formula  space group  system  functional  remark  result
orthorhombic titanium cobalt nickel silicide Ti3Co2NiSi3  Amm2, orthorhombic  -  vdW-DF-cx  -  DOS near EF (about ±0.4 eV) 0.751 states/eV per atom
rhombohedral potassium copper bismuth oxide KCuBi2O6  R32, rhombohedral  -  r²SCAN  doubtful  DOS near EF (about ±0.4 eV) 0.355 states/eV per atom; near-EF spin polarization -36.34 %
alpha-Sn  Fd-3m  -  WC  -  DOS near EF (about ±0.4 eV) 0.117 states/eV per atom
hexagonal vanadium indium carbide V2InC  P63/mmc, hexagonal  point defect Cl_C, ε_biaxial = +1.5%, strain plane (0001) in the ordered-cell basis, Cl doping level 25%  LDA  -  DOS near EF (about ±0.4 eV) 0.879 states/eV per atom; total spin magnetic moment of the cell 0.003 μB; largest on-site spin moment 0.001 μB